First-principles data

We ran DFT-r2SCAN on Sr2ZnTeO6 in P2_1/c, no. 14 and found that its net magnetic moment is 0.00 μB per atom.